crystal & symmetry & experimental value & method & formation enthalpy [eV atom⁻¹] \\
\hline
CuAlSi2N4 & I-4 & - & r2SCAN meta-GGA & -1.07 \\
tetragonal B1 N1 O1 Pt1 Sr2 & #129 & - & r2SCAN+rVV10 & -1.73 \\
half-Heusler MgCuSb & F-43m & - & r2SCAN meta-GGA & -0.34 \\
ThSi & Cmcm & ThSi (Pnma): formation enthalpy -126 kJ/mol (298 K) & r2SCAN+rVV10 & -0.71 \\
tetragonal ordered Cs2Ba0.5Ca0.5H4 & #129 & - & r2SCAN meta-GGA & -0.41 \\
triclinic Cd3 O6 Sb2 & #2 & - & r2SCAN meta-GGA & -1.23 \\
orthorhombic In2 O4 Pd1 & #71 & - & r2SCAN+rVV10 & -1.42 \\
TiSi2N4 & P-3m1 & - & HSE06 hybrid DFT & -1.23 \\
BiAsSe & Pnma & - & r2SCAN+rVV10 & -0.19 \\
hexagonal Nb4 Ni1 Se8 & #194 & - & r2SCAN meta-GGA & -0.95 \\
orthorhombic La1 Mn2 N1 Si1 & #63 & - & r2SCAN meta-GGA & -0.88 \\
orthorhombic B1 N1 Ti3 & #63 & - & DFT (PBEsol) & -1.16 \\
tetragonal Be2 C3 Si2 & #119 & - & r2SCAN meta-GGA & -0.27 \\
orthorhombic Al1 Ge2 Ru3 & #65 & - & r2SCAN meta-GGA & -0.43 \\
hexagonal Ba2 N1 & #186 & - & r2SCAN+rVV10 & -0.64 \\
trigonal B8 Bi1 Hf5 In1 & #156 & - & r2SCAN meta-GGA & -0.86 \\
trigonal As2 Ba1 Cu2 Mg2 P2 Sr2 & #162 & - & HSE06 hybrid DFT & -0.97 \\
orthorhombic S3 Sc1 Se1 Si1 Tl1 & #19 & - & r2SCAN meta-GGA & -1.19 \\
Cu2O & Pn-3m & formation enthalpy -168.6 kJ/mol, or -0.5825 eV/atom (cubic) & r2SCAN+rVV10 & -0.49 \\
rhombohedral P7 U4 Zr4 & #160 & - & r2SCAN meta-GGA & -1.32 \\
tetragonal Ba5 F2 Nb14 O23 Sc2 & #139 & - & r2SCAN meta-GGA & -2.79 \\
CsBiHf2S6 & Pnma & - & r2SCAN+rVV10 & -1.47 \\
tetragonal Fe2 H1 Hg2 Rh4 Sc1 & #139 & - & r2SCAN meta-GGA & -0.31 \\
hexagonal Hf1 Sc1 & #187 & - & r2SCAN meta-GGA & 0.04 \\